First-principles data

Task: estimate the r2SCAN result for hexagonal Sc6CoTe2 (P-62m).
Answer: density 4.96 g/cm³, energy above competing phases -8 meV/atom, cohesive energy 4.41 eV/atom and states at Fermi level 0.68 per eV per atom

Q: What does r2SCAN give for rhombohedral PtGaSi (R-3m)?
A: The density is 9.77 g/cm³, the cohesive energy is 4.96 eV/atom and the states at Fermi level is 0.345 per eV per atom.

Q: What does r2SCAN give for tetragonal WReAlSi (P4/nmm)?
A: The density is 12.55 g/cm³, the energy above competing phases is 88 meV/atom, the cohesive energy is 6.25 eV/atom and the states at Fermi level is 0.22 per eV per atom.

Task: estimate the r2SCAN result for trigonal CuAl2TaN4 (P-3m1).
Answer: density 6.47 g/cm³, energy above competing phases 102 meV/atom and cohesive energy 5.91 eV/atom

Task: estimate the r2SCAN result for orthorhombic PbTcO3 (Imma).
Answer: density 9.29 g/cm³, energy above competing phases 12 meV/atom and cohesive energy 5.02 eV/atom

Task: estimate the r2SCAN+rVV10 result for orthorhombic Ti2TaB4Bi (Pmmn).
Answer: density 8.83 g/cm³, energy above competing phases 93 meV/atom, cohesive energy 6.55 eV/atom and states at Fermi level 0.26 per eV per atom

Q: What does r2SCAN give for monoclinic Sm3RhTe2 (C2/m)?
A: The density is 7.66 g/cm³, the energy above competing phases is 30 meV/atom and the states at Fermi level is 0.58 per eV per atom.

Q: What does r2SCAN give for hexagonal Os2B3 (P-6m2)?
A: The density is 14.36 g/cm³, the energy above competing phases is 12 meV/atom, the cohesive energy is 7.22 eV/atom and the states at Fermi level is 0.18 per eV per atom.
Measurements on Os2B3 (hexagonal, P63/mmc) find a density of 14.48 g/cm³ (theoretical density).

Q: What does r2SCAN give for hexagonal Er3Zr3RuPd2 (P-62m)?
A: The density is 9.09 g/cm³ and the states at Fermi level is 1.15 per eV per atom.

Q: What does r2SCAN+rVV10 give for rhombohedral AgMo7Te3Se11 (R3)?
A: The density is 6.54 g/cm³, the energy above competing phases is 100 meV/atom, the cohesive energy is 4.27 eV/atom and the states at Fermi level is 0.32 per eV per atom.

Task: estimate the r2SCAN result for tetragonal La2SiON2Cl2 (I-4).
Answer: density 4.67 g/cm³, energy above competing phases 44 meV/atom and cohesive energy 5.91 eV/atom

Task: estimate the r2SCAN result for Pd2AuAl (P4/mbm).
Answer: density 11.94 g/cm³, energy above competing phases 34 meV/atom, cohesive energy 4.40 eV/atom and states at Fermi level 0.17 per eV per atom

Task: estimate the r2SCAN result for trigonal Mn2IrB5 (P-3m1).
Answer: density 8.81 g/cm³, energy above competing phases 108 meV/atom, cohesive energy 5.78 eV/atom and states at Fermi level 0.41 per eV per atom

Task: estimate the PBEsol result for hexagonal Nb2W3Re3N12 (P-62m).
Answer: density 11.13 g/cm³, energy above competing phases -33 meV/atom and states at Fermi level 0.28 per eV per atom

Task: estimate the PBEsol result for PdGaSn (F-43m).
Answer: density 8.30 g/cm³, energy above competing phases 39 meV/atom and states at Fermi level 0.35 per eV per atom

Task: estimate the r2SCAN result for monoclinic Ba3Sr2Sc4NbO13 (P2/m).
Answer: density 5.21 g/cm³, energy above competing phases 57 meV/atom, cohesive energy 6.37 eV/atom and states at Fermi level 0.04 per eV per atom

Q: What does r2SCAN give for cubic Zn8PtTe7 (F-43m)?
A: The density is 6.04 g/cm³, the energy above competing phases is 144 meV/atom and the cohesive energy is 2.52 eV/atom.

Q: What does r2SCAN+rVV10 give for orthorhombic Zr5ZnSb2 (Pnma)?
A: The density is 7.38 g/cm³, the energy above competing phases is 42 meV/atom, the cohesive energy is 5.30 eV/atom and the states at Fermi level is 0.65 per eV per atom.

Q: What does r2SCAN+rVV10 give for tetragonal CaSnN2 (I-42d)?
A: The density is 4.99 g/cm³, the energy above competing phases is 74 meV/atom and the cohesive energy is 4.43 eV/atom.

Q: What does r2SCAN give for tetragonal Hf2TiOs2Pt2 (I4/mmm)?
A: The density is 16.90 g/cm³, the cohesive energy is 7.28 eV/atom and the states at Fermi level is 0.256 per eV per atom.

Task: estimate the r2SCAN+rVV10 result for CsTa3O6 (R-3).
Answer: density 7.59 g/cm³, energy above competing phases 147 meV/atom and cohesive energy 6.96 eV/atom

Q: What does r2SCAN give for Ba7Ru8Ga24 (P4/mmm)?
A: The density is 6.39 g/cm³, the energy above competing phases is 25 meV/atom, the cohesive energy is 3.90 eV/atom and the states at Fermi level is 0.50 per eV per atom.

Q: What does HSE06 give for monoclinic Hg8Cd7PtO16 (P2_1/c)?
A: The density is 8.95 g/cm³ and the energy above competing phases is 53 meV/atom.

Q: What does r2SCAN give for orthorhombic CaMg2PN (Imma)?
A: The density is 2.66 g/cm³ and the cohesive energy is 3.74 eV/atom.